{"compound": "CO on β-Si3N4(0001) with 6.0 Cl and 6.0 NH per nm²", "system": "adsorbed as the whole molecule, 0.67 per square nanometre", "method": "RPBE-D3//r²SCAN+rVV10", "remark": "not checked against measurements", "electronic adsorption energy ΔE_ads, exothermic negative [eV]": -0.11}
{"compound": "amorphous SiO2 capacitor with TiN(001) electrodes and 1.7 excess O atoms per nm²", "system": "N vacancy (in the electrode's outer plane; nearest its centre are Ti at 2.2 Å, Ti at 2.3 Å and Ti at 2.3 Å) in a stack", "method": "PBEsol on r²SCAN geometries", "remark": "atoms' shifts narrowly missed their lab check; one small model of the interface", "O 1s ΔBE due to the defect (initial state, single atom, r = 3.0 Å from the defect centre) [eV]": 0.02, "O 1s ΔBE due to the defect (initial state, single atom, r = 3.2 Å from the defect centre) [eV]": 0.01, "initial-state contribution to the defect-induced Ti 2p binding-energy shift ΔEB, averaged over 2 atoms at a distance of 3.6 Å from the defect center [eV]": 0.04}
{"compound": "monoclinic ZrO2", "space_group": "P21/c", "system": "Sc on Zr's site, charge 0, spin 1/2, about C1 symmetry, nucleus: O with 3 Zr at 2.05 to 2.21 Å, 2.7 Å from the atom with the most spin", "method": "hybrid DFT (HSE06)", "remark": "a lower, rearranged state exists", "smallest-magnitude principal value of the ¹⁷O hyperfine tensor [MHz]": -0.94, "intermediate-magnitude principal value of the ¹⁷O hyperfine tensor [MHz]": -1.38, "largest-magnitude principal value of the ¹⁷O hyperfine tensor [MHz]": -30.6, "core correction A1c to the ¹⁷O Fermi-contact hyperfine coupling [MHz]": 8.25}
{"compound": "Si", "system": "defect pair of a vanadium interstitial defect and substitutional Au, charge +2, spin 1, about C2v symmetry, nucleus: V with 9 Si at 2.45 to 2.77 Å and 1 Au at 2.75 Å, part of the defect and with the most spin", "method": "PBEsol on HSE06 geometries", "site spin magnetisation (Voronoi-cell integration) [electrons]": 1.296}
{"compound": "surface reaction Co(CH2CHCH2)(ads) + H(ads) → Co(ads) + CH3CHCH2(ads) on Co/Si-terminated CoSi2(110)", "method": "RPBE//rev-vdW-DF2", "remark": "the saddle is only one stage's, and another may be higher; DFT didn't follow the whole path", "transition-state energy relative to the separately adsorbed reactants [eV]": 0.53}
{"compound": "GaN/SiO2 heterostructure formed on the polar surfaces of GaN", "system": "O atom (bonded to 2 Si at 1.62 to 1.64 Å with an angle of 128°; 4.0 Å from the defect's centre; 1.4 Å into the amorphous SiO2 from the interface at the N face (000-1) of GaN) at an O vacancy (charge +2; 1.3 Å into the amorphous SiO2 from the interface at the N face (000-1) of GaN) in a stack", "method": "PBEsol ΔSCF on HSE06 geometries", "remark": "atoms' shifts narrowly missed their lab check; one small model of the interface; includes a wider rearrangement of the stack", "O 1s chemical shift from the average binding energy in the bulk-like region of the amorphous SiO2 in the absence of the defect [eV]": 0.76, "initial-state (IS) core-level shift ΔEIS of O 1s, with the mean binding energy inside the defect-free amorphous SiO2 taken as zero [eV]": 1.48, "screening contribution to the O 1s binding-energy shift with respect to the average inside the a-SiO2 without the defect [eV]": -0.72}
{"compound": "amorphous Ga2O3", "system": "O atom (bonded to 3 Ga; 3.68 Å from the defect) at interstitial H (charge +1; as a hydroxyl; nearest metals Ga at 2.5 Å, Ga at 2.5 Å, Ga at 2.7 Å, Ga at 2.9 Å and Ga at 3.1 Å)", "method": "DFT (r2SCAN)", "remark": "such values missed their lab check; a learned potential made the glass", "¹⁷O quadrupolar coupling constant C_Q [MHz]": 4.70, "EFG asymmetry parameter η": 0.73}
{"compound": "gas-phase oxidative addition of CH3CH2I to the Ir amidinate Ir(Me-amd)(CO)2 to give Ir(Me-amd)(C2H5)I(CO)2", "system": "Me-amd: N,N'-dimethylacetamidinate", "method": "transition-state theory with Eckart tunneling on r²SCAN-D4//ωB97X-D3(BJ)", "remark": "the same calculation in ωB97M-V missed its lab check on rates; may be far slower at low pressure; backside and radical paths weren't searched", "log10 k_HPL at 100 °C (k in cm³/molecule/s)": -35.2, "log10 k_HPL at 200 °C (k in cm³/molecule/s)": -31.1, "log10 k_HPL at 300 °C (k in cm³/molecule/s)": -28.3, "log10 k_HPL at 400 °C (k in cm³/molecule/s)": -26.4}